Calculations on the neutral Sn_Ti defect in TiTaSn4 (space group I4/mcm, no. 140) (cell size N_atoms = 24) with HSEsol yield an electronic density of states near the Fermi level (within about 0.4 eV) of 0.433 states/eV per atom. With SOGGA11, we obtain for fcc Rh an electronic density of states near the Fermi level (within about 0.4 eV) of 1.448 states/eV per atom. Calculations on Ca2Pt3NiGe4 (space group P-4m2, no. 115) with PBEsol yield an electronic density of states near the Fermi level (within about 0.4 eV) of 0.496 states/eV per atom. Calculations on the Al_In defect in TiAuIn2 (space group P4/mmm, no. 123) (1 out of 16) with r2SCAN yield an electronic density of states near the Fermi level (within about 0.4 eV) of 0.523 states/eV per atom. With r²SCAN+rVV10, we obtain for Li substituting for Cu in Pt4Cu2Al9 (space group P-1) (1 in 4) an electronic density of states near the Fermi level (within about 0.4 eV) of 0.211 states/eV per atom. With r2SCAN, we obtain for Rh substituting for Zr in AlB2-type ZrB2 (space group P6/mmm) (1 in 8) an electronic density of states near the Fermi level (within about 0.4 eV) of 0.219 states/eV per atom. With WC, we obtain for PdCuAsO (space group P4/nmm, no. 129) an electronic density of states near the Fermi level (within about 0.4 eV) of 0.545 states/eV per atom. Calculations on MgAgSn (space group I4/mmm) with r²SCAN+SOC yield an electronic density of states near the Fermi level (within about 0.4 eV) of 0.346 states/eV per atom. With LAK, we obtain for YNi3Al2 (space group Cmmm, no. 65) an electronic density of states near the Fermi level (within about 0.4 eV) of 0.684 states/eV per atom. With r2SCAN, we obtain for a nanosheet of Nb2Se3 an electronic density of states near the Fermi level (within about 0.4 eV) of 0.384 states/eV per atom. With PBEsol, we obtain for the B_C defect (site 4 of 4) in Hf3Ta4C7 (space group R-3m, no. 166) (B doping level: 14.3%) an electronic density of states near the Fermi level (within about 0.4 eV) of 0.259 states/eV per atom. Calculations on AuCuSn2 (space group R-3, no. 148) with PBEsol yield an electronic density of states near the Fermi level (within about 0.4 eV) of 0.339 states/eV per atom.